Simulation summary

Al₂InP₃ (space group C2/m, no. 12) by TM (remark: doubtful) -> harmonic mean of the directional hole effective masses 0.367 m0
TaCa₆SO₇ (space group F-43m, no. 216) by CHGNet 0.3.0 (machine-learned potential) -> G_VRH 27.17 GPa, E_VRH 72.25 GPa, C11 121.2 GPa, C12 45.32 GPa, C44 21.66 GPa, Poisson's ratio ν_H in the Hill approximation 0.330
MgC2 (space group P42/mnm) by HSE06 hybrid DFT -> theoretical smallest valence-to-conduction band gap at the same k-point 3.938 eV
ReAg₂F₆ (space group P-3m1, no. 164) by r2SCAN meta-GGA -> electron effective mass 0.50 m0
CoRuZrHf (space group F-43m, no. 216) by DFT (PBEsol) -> average DOS within approximately ±0.2 eV of the Fermi level 0.639 states/eV per atom, ⟨v_F⟩ 3.826 10⁵ m/s, spin polarization near E_F 25.69 %, G_VRH 67.47 GPa, E_VRH 179.8 GPa, C11 273.4 GPa
SnIn₃Ag₈ (space group R3m, no. 160), uniaxial strain ∥ [0001]: +2% by r2SCAN meta-GGA -> volume 20 Å³/atom
Cr₅Ti₃ (space group Cmmm, no. 65) by DFT (PBEsol) -> theoretical energy band gap 0.0 eV
ordered InP₀.₅As₀.₅ (space group P-3m1, no. 164) by HSE12s -> theoretical energy band gap 0.0 eV
Rh7Zn (space group Fm-3m) by HSE06 hybrid DFT -> theoretical energy band gap 0.0 eV
Au₃PdZr₂ (space group P4mm, no. 99) by PBEsol+DMFT -> largest paramagnetic-state d-shell local moment at long times 0.015 μB, largest instantaneous d-electron local moment 0.770 μB, effective mass enhancement 1.002
ordered KI₁.₅Br₀.₅ (space group C2/m, no. 12) by DFT (PBEsol) -> volume 49 Å³/atom
Ga₂Co₂Se₅ (space group P-3m1, no. 164), at 4.5 gigapascals by v2-sregTM -> spin polarization near E_F 99.75 %, maximum local spin moment 1.095 μB
CoMoWTi (space group Imm2, no. 44), cell parameters taken from TiNbMoCo by r2SCAN meta-GGA -> magnetic moment 0.4 μB per atom
Ga5N2P2As (space group C2221) by GLLB-SC -> theoretical energy band gap 1.2 eV
CrMoPt2Ni12 (space group Cmmm) by DFT (PBEsol) -> volume 11 Å³/atom
SnSi₄C₃Ge₂ (space group Imm2, no. 44), under biaxial strain of +1% in the (100) plane by r²SCAN+rVV10 -> average DOS within approximately ±0.2 eV of the Fermi level 0.147 states/eV per atom, strain energy E_s 1.016 meV per atom, ⟨σ_∥⟩ (tension positive) 1.096 GPa
In₂AuSc₃ (space group P4/mmm, no. 123) by DFT (PBEsol) -> volume 21 Å³/atom
carbonyl sulfide (space group R3m, no. 160) by HSE06+D3 -> electron effective mass 1.48 m0
B2 ruthenium monosilicide by RPA@r²SCAN -> formation energy per atom -0.6 eV/atom [expt.: RuSi (phase not stated): formation enthalpy = -67 kJ/mol (298 K)]
C₆H₈N₂O₃ (space group C2/c, no. 15), at 3 gigapascals by r²SCAN+rVV10 -> theoretical energy band gap 3.3 eV
ordered In₀.₇₅Ga₀.₂₅Sb (space group I-42m, no. 121), uniaxial strain ∥ [110]: -2% by MS1 -> volume 33 Å³/atom
InAl4As4Sb (space group R3m), -1% biaxial strain in the (0001) plane by GFN1-xTB (tight binding) -> strain energy E_s 1.671 meV per atom, ⟨σ_∥⟩ (tension positive) -1.133 GPa
AlPd3 (space group Pm-3m) by MACE-MPA-0 (machine-learned potential) -> volume 15 Å³/atom
n = 3 Ruddlesden–Popper Ti₃Sr₄O₁₀, at 9 gigapascals by HSE06 hybrid DFT -> theoretical smallest valence-to-conduction band gap at the same k-point 3.738 eV